First-principles data

Calculations on a substitutional gadolinium impurity at the zinc site in Zn3Se2S (Cc) (at (0, 0.08, 0), Wyckoff 4a) with r2SCAN with HSE06 band edges (remark: 4f levels left out) yield a charge-state transition level (+/0) referenced to the VBM of 2.65 eV and a charge-state transition level (+/0) under the CBM of 0.03 eV.
With HSE, we obtain for interstitial Bi in Mg3BiN (Pm-3m) (remark: further charges may be stable) a charge-state transition level (3+/+) referenced to the VBM of 0.11 eV, a charge-state transition level (3+/+) under the CBM of 1.15 eV, a charge-state transition level (+/0) referenced to the VBM of 0.37 eV, a charge-state transition level (+/0) under the CBM of 0.89 eV, a charge-state transition level (0/−) referenced to the VBM of 0.50 eV and a charge-state transition level (0/−) under the CBM of 0.76 eV.
Calculations on Ag3Po2Cl2 (C2/m) with r2SCAN+rVV10 yield a daylight transmittance of a 10 nm film of 58 %.
With DD-RSH-CAM, we obtain for interstitial H in HfTiO4 (P-1) (remark: further charges may be stable) a classical barrier ΔE_b for non-radiative hole capture in the 0 charge state of 2.55 eV and a peak emission energy E_em for hole capture at charge 0 (if radiative) of 3.27 eV.
With r²SCAN, we obtain for ZrTi2Fe (P4/mmm) a mean spins by Hirshfeld partitioning (Fe) of 1.47 μB.
With r²SCAN, we obtain for BaTaNiS3 (P21/m) a net magnetization of 0.00 μ_B/atom.
With r²SCAN, we obtain for CaYAg (I4mm) a plasma frequency of 3.14 eV, a Fermi velocity v_F (rms) of 3.98 ×10⁵ m/s, a λ × ρ_0 of 21.6 ×10⁻¹⁶ Ω m², a minimum plasma energy ħω_p of 2.71 eV, a max. plasma freq. of 3.33 eV and a best-axis ρλ of 19.7 ×10⁻¹⁶ Ω m².
Calculations on gallium on the silicon site in Ga4SiO8 (C2/m) (under the most favorable growth conditions for the defect) with r2SCAN with HSE06 band edges (remark: further charges may be stable) yield a midgap formation energy of -0.38 eV.
With r2SCAN with HSE06 band edges, we obtain for an In/β-Ga2O3(100) stack (remark: this method failed its lab check) a Schottky barrier Φ_n of 0.25 eV.
Calculations on a substitutional europium impurity at the lead site in Pb2B2O5 (P1) (at (0.66, 0.47, 0.66), Wyckoff 1a) with r2SCAN with HSE06 band edges yield a charge-state transition level (0/−) under the CBM of 0.09 eV.
Calculations on Pm3AuO6 (P-1) with r²SCAN yield an EFG V_zz (Au) of 14.6 ×10²¹ V/m², an EFG asymmetry (Au) of 0.45, a modulus of the gold nuclear quadrupole coupling e²Qq/h of 193 MHz and a highest pure quadrupole resonance frequency of gold of 99.9 MHz.
With HSE, we obtain for As vacancy in GeAsSe (C2/m) a charge-state transition level (+/0) referenced to the VBM of 0.26 eV, a charge-state transition level (+/0) under the CBM of 0.83 eV, a charge-state transition level (0/−) referenced to the VBM of 0.46 eV and a charge-state transition level (0/−) under the CBM of 0.62 eV.